{"compound": "TeSeO₄", "space_group": "Ima2", "method": "r²SCAN with independent particles and HSE06's gap", "IPA optical dielectric constant": 4.26, "Abbe coefficient": 20.2, "polarization-dependent absorption edge shift [eV]": 0.02, "linear absorption coefficient at a wavelength of 589 nm [per μm]": 0.00}
{"compound": "YZrSb", "space_group": "I4/mmm", "method": "r²SCAN+rVV10", "ρ [g/cm3]": 6.64, "formation energy with respect to competing phases [meV atom⁻¹]": 13, "cohesive energy (E_coh) [eV per atom]": 5.31, "N(EF) [per eV per atom]": 0.94}
{"compound": "PbV2O6", "space_group": "C2/m", "method": "DFT (r2SCAN)", "remark": "without LO-TO splitting", "highest-frequency Γ mode without LO–TO splitting [cm^-1]": 977}
{"compound": "Sc₄RuCd₅", "space_group": "P4/m", "method": "DFT (r2SCAN)", "spin polarization of the current (negative for minority spin) [%]": 0.0, "minimum plasma energy ħω_p over all directions [eV]": 3.56, "ωp (maximum over directions) [eV]": 3.60, "ρ0λ [10⁻¹⁶ Ω m²]": 17.9, "resistivity–mean free path product along the most favorable axis [10⁻¹⁶ Ω m²]": 17.4, "ρλ along the worst axis [10⁻¹⁶ Ω m²]": 19.1}
{"compound": "CaLa4Ti4O15", "space_group": "P-3c1", "method": "DFT (r2SCAN)", "compression modulus [GPa]": 171}
{"compound": "Cd₂Ga₅As₅I₄", "space_group": "Imm2", "method": "r²SCAN+rVV10", "formation energy [eV per atom]": -0.4}
{"compound": "NaBaCoH₆", "space_group": "F4̄3m", "method": "DFT (r2SCAN)", "static dielectric constant κ": 9}
{"compound": "BaMg₂Bi₂", "space_group": "P3̄m1", "method": "r²SCAN+rVV10", "formation energy [eV per atom]": -0.8}